Computed values

Q: What does optB88-vdW on rev-vdW-DF2 geometries give for an ordered monolayer of the phosphonic acid C12H27O3P (R-PO(OH)2 → RPO3H* + ½ H2, R = dodecyl) on bare WC(0001), ending in W (4.55 molecules/nm², 1 per cell) (remark: not checked against measurements)?
A: The average reaction energy per adsorbate (uncoated surface and gas as reference, negative = favourable) is -4.38 eV.

Q: What does r²SCAN+rVV10 on rev-vdW-DF2 geometries give for an ordered monolayer of the sulfonic acid C6H6O3S (R-SO3H → RSO3* + H*, R = phenyl, H* on a surface anion) on bare (-111) surface of the monoclinic polymorph of ZrO2 (4.51 molecules/nm², 2 per cell) (remark: not checked against measurements)?
A: The average reaction energy per adsorbate (uncoated surface and gas as reference, negative = favourable) is -2.77 eV.

Task: estimate the BEEF-vdW on rev-vdW-DF2 geometries result for an ordered monolayer of the thiol C11H25NS (R-SH → RS* + H*, R = 11-aminoundecyl, H* on a surface anion) on bare rutile SnO2(110) (3.11 molecules per nm², 2 per cell) (remark: not checked against measurements; sensitive to the slab's thickness).
Answer: average reaction energy per adsorbate (uncoated surface and gas as reference, negative = favourable) -2.23 eV

Task: estimate the rev-vdW-DF2 result for an ordered monolayer of the phosphonic acid C18H39O3P (R-PO(OH)2 → RPO3H* + H*, R = octadecyl, H* on a surface anion) on adsorbate-free β-phase Ga2O3(010) (1.46 molecules/nm², 1 per cell) (remark: not checked against measurements; the uncoated surface has a lower, rebuilt form; protons moved, so the layer isn't quite the equation's product).
Answer: average reaction energy per adsorbate (uncoated surface and gas as reference, negative = favourable) -5.49 eV and monolayer formation energy per unit area from the uncoated surface and the gas (negative if favourable) -8.0 eV/nm²

Q: What does optB88-vdW on rev-vdW-DF2 geometries give for an ordered monolayer of the carboxylic acid C13H10O2 (R-COOH → RCOO* + ½ H2, R = biphenyl-4-yl) on Cu(100) (clean surface) (4.51 molecules/nm², 2 per cell) (remark: not checked against measurements)?
A: The average reaction energy per adsorbate (uncoated surface and gas as reference, negative = favourable) is -1.98 eV.

Task: estimate the rev-vdW-DF2 result for an ordered monolayer of the thiol C12H10S (R-SH → RS* + ½ H2, R = biphenyl-4-yl) on bare Rh(111) (4.6 molecules per nm², 2 per cell) (remark: not checked against measurements).
Answer: average reaction energy per adsorbate (uncoated surface and gas as reference, negative = favourable) -2.36 eV, monolayer formation energy per unit area from the uncoated surface and the gas (negative if favourable) -10.8 eV/nm² and substrate work function before coating 5.46 eV

Q: What does rev-vdW-DF2 give for an ordered monolayer of the phosphonic acid C10H6F17O3P (R-PO(OH)2 → RPO3H* + H*, R = 1H,1H,2H,2H-perfluorodecyl, H* on a surface anion) on bare TiO2(110) in the rutile structure (2.61 molecules/nm², 1 per cell) (remark: not checked against measurements; sensitive to the slab's thickness)?
A: The average reaction energy per adsorbate (uncoated surface and gas as reference, negative = favourable) is -3.20 eV and the monolayer formation energy per unit area from the uncoated surface and the gas (negative if favourable) is -8.4 eV/nm².

Task: estimate the BEEF-vdW on rev-vdW-DF2 geometries result for an ordered monolayer of the alkyne C10H18 (R-C≡CH → RCC* + ½ H2, R = octyl) on Pt(111) (clean surface) (4.28 molecules/nm², 2 per cell) (remark: not checked against measurements).
Answer: average reaction energy per adsorbate (uncoated surface and gas as reference, negative = favourable) -1.12 eV and substrate work function before coating 5.92 eV

Q: What does r²SCAN+rVV10 on rev-vdW-DF2 geometries give for an ordered monolayer of the thiol C12H10S (R-SH → RS* + ½ H2, R = biphenyl-4-yl) on Co(0001) (clean surface) (3.17 molecules/nm², 1 per cell) (remark: not checked against measurements)?
A: The average reaction energy per adsorbate (uncoated surface and gas as reference, negative = favourable) is -2.46 eV and the substrate work function before coating is 5.14 eV.

Task: estimate the BEEF-vdW on rev-vdW-DF2 geometries result for an ordered monolayer of the phosphonic acid C12H27O3P (R-PO(OH)2 → RPO3H* + H*, R = dodecyl, H* on a surface anion) on bare tetragonal SrTiO3(001), SrO-ended (4.95 molecules/nm², 3 per cell) (remark: not checked against measurements).
Answer: average reaction energy per adsorbate (uncoated surface and gas as reference, negative = favourable) -3.05 eV

Q: What does BEEF-vdW on rev-vdW-DF2 geometries give for an ordered monolayer of the amine C6H7N (R-NH2 → RNH2*, R = phenyl) on uncoated GaN(10-10) substrate (4.06 molecules/nm², 2 per cell) (remark: not checked against measurements; protons moved, so the layer isn't quite the equation's product)?
A: The average reaction energy per adsorbate (uncoated surface and gas as reference, negative = favourable) is -1.96 eV.

Task: estimate the optB88-vdW on rev-vdW-DF2 geometries result for an ordered monolayer of the carboxylic acid C11H5F17O2 (R-COOH → RCOO* + ½ H2, R = 1H,1H,2H,2H-perfluorodecyl) on Ti(0001) (clean surface) (3.37 molecules/nm², 1 per cell) (remark: not checked against measurements; r2SCAN+rVV10's magnetism here may be an artefact; a carboxylate has bent over, and binds through its carbon too; without spin, though the layer may be magnetic).
Answer: average reaction energy per adsorbate (uncoated surface and gas as reference, negative = favourable) -6.19 eV

Task: estimate the BEEF-vdW on rev-vdW-DF2 geometries result for an ordered monolayer of the thiol C11H22S (R-SH → RS* + ½ H2, R = undec-10-enyl) on bare Au(111) (5.49 molecules per nm², 2 per cell) (remark: not checked against measurements; without the metal adatoms that real thiolates bind; without the herringbone reconstruction).
Answer: average reaction energy per adsorbate (uncoated surface and gas as reference, negative = favourable) -0.39 eV

Q: What does r²SCAN+rVV10 on rev-vdW-DF2 geometries give for an ordered monolayer of the thiol C11H22S (R-SH → RS* + ½ H2, R = undec-10-enyl) on Ir(111) (clean surface) (4.49 molecules/nm², 2 per cell) (remark: not checked against measurements; a thicker slab probably binds a little more strongly)?
A: The average reaction energy per adsorbate (uncoated surface and gas as reference, negative = favourable) is -2.74 eV.

Task: estimate the BEEF-vdW on rev-vdW-DF2 geometries result for an ordered monolayer of the sulfonic acid C6H6O3S (R-SO3H → RSO3* + ½ H2, R = phenyl) on Ni(111) (clean surface) (3.21 molecules/nm², 1 per cell) (remark: not checked against measurements).
Answer: average reaction energy per adsorbate (uncoated surface and gas as reference, negative = favourable) -0.98 eV and substrate work function before coating 5.28 eV

Task: estimate the BEEF-vdW on rev-vdW-DF2 geometries result for an ordered monolayer of the thiol C6H6S (R-SH → RS* + H*, R = phenyl, H* on a surface anion) on bare GeO2(110) in the rutile structure (3.74 molecules/nm², 2 per cell) (remark: not checked against measurements; sensitive to the slab's thickness).
Answer: average reaction energy per adsorbate (uncoated surface and gas as reference, negative = favourable) -0.82 eV